| crystal | symmetry | case | theory | remark | result |
|---|---|---|---|---|---|
| Ba2FeInO5 | Imma | - | r2SCAN+U and HSE06 | - | maximum polar-mode LO frequency ωLO 770 1/cm |
| Ba2 Ga1 H1 O14 P4 | P-1 | electrons as charge carriers | HSE06 + SOC | - | Seebeck coefficient (1e+18 cm⁻³ doping, 600 K) -492 μV/K; Seebeck coefficient (1e+19 cm⁻³ doping, 600 K) -297 μV/K; Seebeck coefficient (1e+20 cm⁻³ doping, 600 K) -123 μV/K |
| Mg1 Ni1 O8 P2 Sr1 | P-1 | T = 300 K | r2SCAN+U | - | phonon thermal conductivity along the a axis 3.2 W/mK; phonon thermal conductivity along b 2.3 W/mK; lattice part of the thermal conductivity along c 2.4 W/mK |
| YB4 | P4/mbm | holes | r2SCAN + SOC | The undoped crystal's own electrons and holes change the coefficient by 10 μV/K or more up to 10²¹ per cm³ at 300 K, up to 10²¹ at 600 K and up to 10²¹ at 900 K, and the second set's often at heavier doping and lower temperature too. Those values hang on the overlap, and on giving electrons and holes the same relaxation time. r2SCAN can close a real gap. HSE06 gives these bands no gap | Seebeck coefficient (1e+18 cm⁻³ doping, 900 K) 2 μV/K; Seebeck coefficient (1e+19 cm⁻³ doping, 900 K) 2 μV/K; Seebeck coefficient (1e+20 cm⁻³ doping, 900 K) 3 μV/K; Seebeck coefficient (1e+21 cm⁻³ doping, 900 K) 11 μV/K |
| Ag1 Sn2 Zr1 | P4/nmm | - | PBEsol + SOC | - | superconducting transition temperature for μ* = 0.10 0.52 K; superconducting transition temperature for μ* = 0.16 0.00 K |
| sulvanite Cu3VS4 | P-43m | at 300 K | r2SCAN | - | lattice thermal conductivity (kL) 8.6 W/mK; isotopically pure lattice thermal conductivity 8.7 W/mK; phonon thermal conductivity for a grain size of 100 nm 3.6 W/mK; lattice contribution to the thermal diffusivity 4.6 mm²/s; constant-volume volumetric heat capacity ρc_v 1.88 MJ/(m³ K); heat-capacity-weighted phonon–phonon linewidth in per cent of frequency 1.7 |
| Al1 Ga1 Sr1 Te4 | P4/nbm | - | r2SCAN+rVV10 | - | phonon cut-off frequency ν_max 352 1/cm; highest long-wavelength LO phonon frequency ωLO 352 1/cm; first moment of the normalized phonon density of states 132 1/cm; Debye temperature from the mean phonon frequency 253 K; largest gap in the phonon spectrum 59 1/cm; zero-point vibrational energy (ZPVE) 24.5 meV per atom |
| Ga1 Mn1 S7 Y3 | P63 | - | r2SCAN | - | constant-volume specific heat capacity at 298 K 0.444 J/g·K |